Computed values

Q: What does rev-vdW-DF2 give for an 8-layer stack of BN in Ab Bc Ca Ab Bc Ca Ab Bc stacking (sites lettered from the bottom, anions in capitals) (remark: not checked against measurements)?
A: The in-plane lattice parameter a constrained to the monolayer value is 2.509 Å, the interlayer adhesion energy per interface is 21.53 meV/Å², the potential step ΔV (upper minus lower vacuum) is 984.8 mV and the vertical electric polarisation P_2D (upwards taken as positive) is 8.720 pC/m.

Task: estimate the DFT-LDA result for a 3-layer stack of WSe2 in AbA CaC AbA stacking (sites lettered from the bottom, anions in capitals) (remark: not checked against measurements).
Answer: in-plane lattice parameter a constrained to the monolayer value 3.252 Å, potential step ΔV (upper minus lower vacuum) 0.0 mV and vertical electric polarisation P_2D (upwards taken as positive) 0.000 pC/m

Task: estimate the optB86b-vdW result for a 5-layer stack of MoS2 in AbA BcB CaC BcB CbC stacking (sites lettered from the bottom, anions in capitals) (remark: not checked against measurements).
Answer: in-plane lattice parameter a constrained to the monolayer value 3.161 Å, interlayer adhesion energy per interface 25.26 meV/Å², potential step ΔV (upper minus lower vacuum) -59.7 mV and vertical electric polarisation P_2D (upwards taken as positive) -0.529 pC/m

Q: What does r2SCAN+rVV10 give for a bilayer of α-In2Se3 (fourfold side up) on α-In2Se3 (fourfold side down) sliding from AbBcA BaCcB to AbBcA CbAaC stacking (under a vertical pressure of 2 GPa, sites lettered from the bottom, anions in capitals) (remark: not checked against measurements; a layer's own planes slip at some shifts, so it may keep its form only by symmetry)?
A: The in-plane lattice parameter a constrained to the monolayer value is 4.028 Å, the change in electrostatic potential difference across the slab (vacuum above minus vacuum below) is -69.0 mV and the out-of-plane 2D switchable polarisation (magnitude of ΔPz/2) is 0.306 pC/m.

Q: What does DFT-LDA give for a 5-layer stack of WS2 in AbA BcB CbC BcB AbA stacking (sites lettered from the bottom, anions in capitals) (remark: not checked against measurements)?
A: The in-plane lattice parameter a constrained to the monolayer value is 3.131 Å, the potential step ΔV (upper minus lower vacuum) is 0.0 mV and the vertical electric polarisation P_2D (upwards taken as positive) is 0.000 pC/m.

Task: estimate the r2SCAN+rVV10 result for R-stacked bilayer MoSe2 sliding from the AbA BcB to the AbA CaC configuration (under a vertical pressure of 4 GPa, sites lettered from the bottom, anions in capitals) (remark: not checked against measurements).
Answer: in-plane lattice parameter a constrained to the monolayer value 3.302 Å, change in electrostatic potential difference across the slab (vacuum above minus vacuum below) 188.4 mV, out-of-plane 2D switchable polarisation (magnitude of ΔPz/2) 0.834 pC/m, barrier height along the sliding path 38.86 meV per unit cell, E_barrier/A for interlayer sliding 4.115 meV/Å² and τ_max for interlayer sliding 1080 MPa

Task: estimate the DFT-LDA result for a 0°-aligned InSe bilayer with one layer shifting laterally from AbbA BccB to AbbA CaaC registry (under a vertical pressure of 8 GPa, sites lettered from the bottom, anions in capitals) (remark: not checked against measurements).
Answer: in-plane lattice parameter a constrained to the monolayer value 3.951 Å, change in electrostatic potential difference across the slab (vacuum above minus vacuum below) 44.6 mV, out-of-plane 2D switchable polarisation (magnitude of ΔPz/2) 0.197 pC/m, barrier height along the sliding path 117.12 meV per unit cell, E_barrier/A for interlayer sliding 8.662 meV/Å² and τ_max for interlayer sliding 1981 MPa